## gaseous TeH(tBu), name: (tert-butyl)hydridotellurium
ωB97X-D3(BJ) results
distance between the central Te atom and a coordinating H atom: 1.654 Å
distance between the central Te atom and a coordinating C atom: 2.158 Å
C-Te-H bond angle: 94 °